Computed values

Ga₂CuCaBa₂F₁₄ in C2/c by r2SCAN+U -> total magnetic moment per atom 0.05 μ_B/atom
Ni₂BiSr₅O₁₀ in I4/mmm by r2SCAN+U -> total magnetic moment per atom 0.06 μ_B/atom
Hf₂ScBa₃O₉ in P-3m1 by r2SCAN -> total magnetic moment per atom 0.07 μ_B/atom
Cu5MoCl12 in C2/m by r2SCAN+U+rVV10 -> total magnetic moment per atom 0.00 μ_B/atom
TlAgBa₄I₂ in P2/m by r2SCAN+rVV10 -> total magnetic moment per atom 0.08 μ_B/atom
Mo₂V₆Nb in C2/m by r2SCAN -> total magnetic moment per atom 0.16 μ_B/atom
Eu(IO3)2 in C2/c by r2SCAN -> total magnetic moment per atom 0.00 μ_B/atom
PuTlLiBr₆ in P-31c by r2SCAN+rVV10 -> total magnetic moment per atom 0.44 μ_B/atom
Al₅Ni₆Mn in Cmmm by r2SCAN -> total magnetic moment per atom 0.00 μ_B/atom
iseite (Mo₃Mn₂O₈) by r2SCAN+U -> total magnetic moment per atom 0.00 μ_B/atom
Sr3Ca in I4/mmm by r2SCAN -> total magnetic moment per atom 0.18 μ_B/atom
Ti2AgC in P63/mmc by r2SCAN -> total magnetic moment per atom 0.14 μ_B/atom